Calculated properties

1. gas-phase reaction GeEt2 → GeEt + Et: a collision-limit estimate on ωB97M(2)//PBE0-D3(BJ) (remark: not checked against measurements) log10 of an upper bound on the high-pressure rate constant in s⁻¹ at 200 °C -9.0, log10 of an upper bound on the high-pressure rate constant in s⁻¹ at 300 °C -4.0, log10 of an upper bound on the high-pressure rate constant in s⁻¹ at 400 °C -0.5
2. the gas-phase reaction Hf(OH)(OMe)3 → Hf(OMe)3 + OH: a collision-limit estimate on CCSD(T)//PBE0-D3(BJ) (remark: not checked against measurements) log10 of an upper bound on the high-pressure rate constant in s⁻¹ at 200 °C -41.3, log10 of an upper bound on the high-pressure rate constant in s⁻¹ at 300 °C -30.9, log10 of an upper bound on the high-pressure rate constant in s⁻¹ at 400 °C -23.5
3. the gas-phase reaction Bi(NHMe)3 → Bi(NHMe)2 + NHMe: a collision-limit estimate on ωB97M-V//PBE0-D3(BJ) (remark: not checked against measurements) log10 of an upper bound on the high-pressure rate constant in s⁻¹ at 200 °C -4.0, log10 of an upper bound on the high-pressure rate constant in s⁻¹ at 300 °C 0.0, log10 of an upper bound on the high-pressure rate constant in s⁻¹ at 400 °C 2.9
4. gas-phase reaction CrO3 → CrO2 + O: a collision-limit estimate on PBE0-D3(BJ) (remark: not checked against measurements) log10 of an upper bound on the high-pressure rate constant in s⁻¹ at 200 °C -24.5, log10 of an upper bound on the high-pressure rate constant in s⁻¹ at 300 °C -17.1, log10 of an upper bound on the high-pressure rate constant in s⁻¹ at 400 °C -11.9
5. the gas-phase reaction Al(CH2Ph)Cl2 → AlCl2 + CH2Ph: a collision-limit estimate on ωB97M-V//PBE0-D3(BJ) (remark: not checked against measurements) log10 of an upper bound on the high-pressure rate constant in s⁻¹ at 200 °C -14.0, log10 of an upper bound on the high-pressure rate constant in s⁻¹ at 300 °C -8.2, log10 of an upper bound on the high-pressure rate constant in s⁻¹ at 400 °C -4.1
6. gas-phase reaction NiCl2 → NiCl + Cl: a collision-limit estimate on PBE0-D3(BJ) (remark: not checked against measurements) log10 of an upper bound on the high-pressure rate constant in s⁻¹ at 200 °C -25.0, log10 of an upper bound on the high-pressure rate constant in s⁻¹ at 300 °C -17.7, log10 of an upper bound on the high-pressure rate constant in s⁻¹ at 400 °C -12.6
7. gas-phase reaction NbF4(OEt) → NbF4 + OEt: a collision-limit estimate on CCSD(T)//PBE0-D3(BJ) (remark: not checked against measurements) log10 of an upper bound on the high-pressure rate constant in s⁻¹ at 200 °C -24.1, log10 of an upper bound on the high-pressure rate constant in s⁻¹ at 300 °C -16.5, log10 of an upper bound on the high-pressure rate constant in s⁻¹ at 400 °C -11.1
8. the gas-phase reaction SiH3Cl → SiH3 + Cl: a collision-limit estimate on CCSD(T)//PBE0-D3(BJ) (remark: not checked against measurements) log10 of an upper bound on the high-pressure rate constant in s⁻¹ at 200 °C -32.6, log10 of an upper bound on the high-pressure rate constant in s⁻¹ at 300 °C -24.0, log10 of an upper bound on the high-pressure rate constant in s⁻¹ at 400 °C -17.9
9. gas-phase reaction [ZnHEt]2 → 2 ZnHEt: a collision-limit estimate on PBE0-D3(BJ) (remark: not checked against measurements) log10 of an upper bound on the high-pressure rate constant in s⁻¹ at 200 °C 12.9
10. gas-phase reaction [CdBr2]2 → 2 CdBr2: a collision-limit estimate on r2SCAN-D4//PBE0-D3(BJ) (remark: not checked against measurements) log10 of an upper bound on the high-pressure rate constant in s⁻¹ at 200 °C 6.4, log10 of an upper bound on the high-pressure rate constant in s⁻¹ at 300 °C 8.2, log10 of an upper bound on the high-pressure rate constant in s⁻¹ at 400 °C 9.4
11. gas-phase reaction [MoI5]2 → 2 MoI5: a collision-limit estimate on PBE0-D3(BJ) (remark: not checked against measurements; a ground state's spin is unsure) log10 of an upper bound on the high-pressure rate constant in s⁻¹ at 200 °C 12.4
12. gas-phase reaction SnMe3(OMe) → SnMe2(OMe) + Me: a collision-limit estimate on PBE0-D3(BJ) (remark: not checked against measurements) log10 of an upper bound on the high-pressure rate constant in s⁻¹ at 200 °C -12.2, log10 of an upper bound on the high-pressure rate constant in s⁻¹ at 300 °C -6.8, log10 of an upper bound on the high-pressure rate constant in s⁻¹ at 400 °C -3.1
13. gas-phase reaction BI → B + I: a collision-limit estimate on CCSD(T)//PBE0-D3(BJ) (remark: not checked against measurements) log10 of an upper bound on the high-pressure rate constant in s⁻¹ at 200 °C -20.7, log10 of an upper bound on the high-pressure rate constant in s⁻¹ at 300 °C -14.4, log10 of an upper bound on the high-pressure rate constant in s⁻¹ at 400 °C -10.0
14. gas-phase reaction SiH3F → SiH3 + F: a collision-limit estimate on ωB97M(2)//PBE0-D3(BJ) (remark: not checked against measurements) log10 of an upper bound on the high-pressure rate constant in s⁻¹ at 200 °C -51.7, log10 of an upper bound on the high-pressure rate constant in s⁻¹ at 300 °C -39.7, log10 of an upper bound on the high-pressure rate constant in s⁻¹ at 400 °C -31.2
15. the gas-phase reaction [Li(NH2)]2 → 2 Li(NH2): a collision-limit estimate on ωB97M(2)//PBE0-D3(BJ) (remark: not checked against measurements) log10 of an upper bound on the high-pressure rate constant in s⁻¹ at 200 °C -10.0, log10 of an upper bound on the high-pressure rate constant in s⁻¹ at 300 °C -5.2, log10 of an upper bound on the high-pressure rate constant in s⁻¹ at 400 °C -1.8
16. gas-phase reaction GeCl3(SMe) → GeCl3 + SMe: a collision-limit estimate on ωB97M(2)//PBE0-D3(BJ) (remark: not checked against measurements) log10 of an upper bound on the high-pressure rate constant in s⁻¹ at 200 °C -14.9, log10 of an upper bound on the high-pressure rate constant in s⁻¹ at 300 °C -9.0, log10 of an upper bound on the high-pressure rate constant in s⁻¹ at 400 °C -4.9
17. gas-phase reaction Ti(NMe2)(OH)3 → Ti(OH)3 + NMe2: a collision-limit estimate on ωB97M(2)//PBE0-D3(BJ) (remark: not checked against measurements) log10 of an upper bound on the high-pressure rate constant in s⁻¹ at 200 °C -13.8, log10 of an upper bound on the high-pressure rate constant in s⁻¹ at 300 °C -8.1, log10 of an upper bound on the high-pressure rate constant in s⁻¹ at 400 °C -4.1
18. gas-phase reaction MgCp(OMe) → MgCp + OMe: a collision-limit estimate on CCSD(T)//PBE0-D3(BJ) (remark: not checked against measurements) log10 of an upper bound on the high-pressure rate constant in s⁻¹ at 200 °C -26.1, log10 of an upper bound on the high-pressure rate constant in s⁻¹ at 300 °C -18.3, log10 of an upper bound on the high-pressure rate constant in s⁻¹ at 400 °C -12.9
19. gas-phase reaction Si(OMe)3(O2CH) → Si(OMe)3 + O2CH: a collision-limit estimate on ωB97M-V//PBE0-D3(BJ) (remark: not checked against measurements) log10 of an upper bound on the high-pressure rate constant in s⁻¹ at 200 °C -40.8, log10 of an upper bound on the high-pressure rate constant in s⁻¹ at 300 °C -30.3, log10 of an upper bound on the high-pressure rate constant in s⁻¹ at 400 °C -23.0
20. gas-phase reaction MoO2Cl2(PMe3) → MoO2Cl2 + PMe3: a collision-limit estimate on ωB97M-V//PBE0-D3(BJ) (remark: not checked against measurements) log10 of an upper bound on the high-pressure rate constant in s⁻¹ at 200 °C 7.9, log10 of an upper bound on the high-pressure rate constant in s⁻¹ at 300 °C 9.7, log10 of an upper bound on the high-pressure rate constant in s⁻¹ at 400 °C 11.0
21. gas-phase reaction [MgH2]2 → 2 MgH2: a collision-limit estimate on CCSD(T)//PBE0-D3(BJ) (remark: not checked against measurements) log10 of an upper bound on the high-pressure rate constant in s⁻¹ at 200 °C 1.1, log10 of an upper bound on the high-pressure rate constant in s⁻¹ at 300 °C 3.6, log10 of an upper bound on the high-pressure rate constant in s⁻¹ at 400 °C 5.4
22. gas-phase reaction [Sr(OEt)2]2 → 2 Sr(OEt)2: a collision-limit estimate on r2SCAN-D4//PBE0-D3(BJ) (remark: not checked against measurements) log10 of an upper bound on the high-pressure rate constant in s⁻¹ at 200 °C -5.9, log10 of an upper bound on the high-pressure rate constant in s⁻¹ at 300 °C -1.3, log10 of an upper bound on the high-pressure rate constant in s⁻¹ at 400 °C 2.0
23. gas-phase reaction Nb(O)H3 → Nb(O)H2 + H: a collision-limit estimate on ωB97M-V//PBE0-D3(BJ) (remark: not checked against measurements) log10 of an upper bound on the high-pressure rate constant in s⁻¹ at 200 °C -14.4, log10 of an upper bound on the high-pressure rate constant in s⁻¹ at 300 °C -8.9, log10 of an upper bound on the high-pressure rate constant in s⁻¹ at 400 °C -5.0
24. gas-phase reaction [Sr(NH2)2]2 → 2 Sr(NH2)2: a collision-limit estimate on CCSD(T)//PBE0-D3(BJ) (remark: not checked against measurements) log10 of an upper bound on the high-pressure rate constant in s⁻¹ at 200 °C -14.9, log10 of an upper bound on the high-pressure rate constant in s⁻¹ at 300 °C -9.0, log10 of an upper bound on the high-pressure rate constant in s⁻¹ at 400 °C -4.9
25. gas-phase reaction Hf(MeCp)H3 → Hf(MeCp)H2 + H: a collision-limit estimate on r2SCAN-D4//PBE0-D3(BJ) (remark: not checked against measurements) log10 of an upper bound on the high-pressure rate constant in s⁻¹ at 200 °C -18.1, log10 of an upper bound on the high-pressure rate constant in s⁻¹ at 300 °C -11.9, log10 of an upper bound on the high-pressure rate constant in s⁻¹ at 400 °C -7.6
26. gas-phase reaction GaMe2(hfac) → GaMe2 + hfac, hfac: hexafluoroacetylacetonato: a collision-limit estimate on r2SCAN-D4//PBE0-D3(BJ) (remark: not checked against measurements) log10 of an upper bound on the high-pressure rate constant in s⁻¹ at 200 °C -30.9, log10 of an upper bound on the high-pressure rate constant in s⁻¹ at 300 °C -21.9, log10 of an upper bound on the high-pressure rate constant in s⁻¹ at 400 °C -15.5
27. gas-phase reaction SbMe2(NHMe) → SbMe2 + NHMe: a collision-limit estimate on PBE0-D3(BJ) (remark: not checked against measurements) log10 of an upper bound on the high-pressure rate constant in s⁻¹ at 200 °C -7.1, log10 of an upper bound on the high-pressure rate constant in s⁻¹ at 300 °C -2.6, log10 of an upper bound on the high-pressure rate constant in s⁻¹ at 400 °C 0.5
28. gas-phase reaction PMe3 → PMe2 + Me: a collision-limit estimate on ωB97M-V//PBE0-D3(BJ) (remark: not checked against measurements) log10 of an upper bound on the high-pressure rate constant in s⁻¹ at 200 °C -15.5, log10 of an upper bound on the high-pressure rate constant in s⁻¹ at 300 °C -9.5, log10 of an upper bound on the high-pressure rate constant in s⁻¹ at 400 °C -5.3
29. gas-phase reaction Re(CO)5 → Re(CO)4 + CO: a collision-limit estimate on r2SCAN-D4//PBE0-D3(BJ) (remark: not checked against measurements) log10 of an upper bound on the high-pressure rate constant in s⁻¹ at 200 °C -6.0, log10 of an upper bound on the high-pressure rate constant in s⁻¹ at 300 °C -1.7, log10 of an upper bound on the high-pressure rate constant in s⁻¹ at 400 °C 1.2
30. gas-phase reaction Ga(OEt)3 → Ga(OEt)2 + OEt: a collision-limit estimate on ωB97M-V//PBE0-D3(BJ) (remark: not checked against measurements) log10 of an upper bound on the high-pressure rate constant in s⁻¹ at 200 °C -19.3, log10 of an upper bound on the high-pressure rate constant in s⁻¹ at 300 °C -12.3, log10 of an upper bound on the high-pressure rate constant in s⁻¹ at 400 °C -7.3
31. the gas-phase reaction RuF3 → RuF2 + F: a collision-limit estimate on ωB97M(2)//PBE0-D3(BJ) (remark: not checked against measurements; spin-orbit coupling is treated only roughly) log10 of an upper bound on the high-pressure rate constant in s⁻¹ at 200 °C -19.2, log10 of an upper bound on the high-pressure rate constant in s⁻¹ at 300 °C -13.1, log10 of an upper bound on the high-pressure rate constant in s⁻¹ at 400 °C -8.9
32. the gas-phase reaction BiMe2(NCO) → BiMe2 + NCO: a collision-limit estimate on ωB97M-V//PBE0-D3(BJ) (remark: not checked against measurements) log10 of an upper bound on the high-pressure rate constant in s⁻¹ at 200 °C -15.9, log10 of an upper bound on the high-pressure rate constant in s⁻¹ at 300 °C -10.0, log10 of an upper bound on the high-pressure rate constant in s⁻¹ at 400 °C -5.8